Computed values

formula  space group  case  functional  remark  result
cubic BN  -  vacancy on the N sublattice paired with a C dopant on a N site, charge -1, spin 1/2, about Cs symmetry, nucleus: B with 3 N at 1.53 to 1.64 Å, 2.62 Å from the atom with the most spin, mean of 2 alike  HSE06  -  CQ(¹¹B) -0.69 MHz; quadrupole asymmetry parameter 0.62; spin density integrated over the atom's Voronoi cell 0.165 electrons; s-projected spin magnetization within the atom's PAW sphere 0.023 electrons; net p-electron spin within the atom's projector augmented-wave sphere 0.077 electrons
beta-SiC  -  B dopant on a Si site paired with an Al dopant on a Si site, 3C polytype, charge -1, spin 1/2, about Cs symmetry, nucleus: B with 4 C at 1.69 to 1.86 Å, part of the defect, 1.69 Å from the atom with the most spin  r2SCAN on HSE06 geometries  -  CQ(¹¹B) 1.06 MHz; spin density integrated over the atom's Voronoi cell 0.004 electrons
HfSiO4  I4_1/amd  B dopant on a Si site paired with a B dopant on a Si site, charge -1, spin 1/2, about C1 symmetry, nucleus: B with 4 O at 1.44 to 1.63 Å, part of the defect, 1.63 Å from the atom with the most spin  HSE06  this charge is never the stable one  CQ(¹¹B) 1.81 MHz; quadrupole asymmetry parameter 0.15; spin density integrated over the atom's Voronoi cell -0.014 electrons; s-projected spin magnetization within the atom's PAW sphere -0.003 electrons; net p-electron spin within the atom's projector augmented-wave sphere -0.011 electrons
AlN  -  Ge dopant on an Al site paired with a B dopant on an Al site, charge 0, spin 1/2, about C1 symmetry, nucleus: B with 4 N at 1.58 to 1.69 Å, part of the defect, 3.14 Å from the atom with the most spin  r2SCAN on HSE06 geometries  this charge is never the stable one  CQ(¹¹B) -0.44 MHz; spin density integrated over the atom's Voronoi cell 0.023 electrons